First-principles data

DFT-r2SCAN run on O vacancy with added 2 H near the interface of SiO2 on the polar faces of 4H-SiC, 3.1 Å into a-SiO₂ from interface 1 (a-SiO₂ on Si-face (0001) 4H-SiC) (remark: one site in one model; not checked against measurements) finished: binding energy (positive if bound) relative to 2 separate atoms of interstitial H 4.1 Å into the amorphous SiO2 (Fermi level at the VBM of 4H-SiC) = 1.55 eV